A (100)-oriented surface of tetragonal nickel germanide (Ni3Ge) in #139 (film thickness 3.6 Å) was studied in r2SCAN, where its workfunction equals 4.75 eV. The (100) surface of Rh3Cu in I4/mmm (5.6 Å film) was studied in PBEsol, where its workfunction equals 5.03 eV. Within LDA, a (001) film of Pd4Ni (about 9 Å thick ({100} on the underlying cubic axes), with Au for the outermost Pd) is found to have a workfunction of 5.64 eV. Within r²SCAN+SOC, the (101) surface of Ta4NbW5 in P4/mmm (9.4 Å film) is found to have a workfunction of 3.97 eV.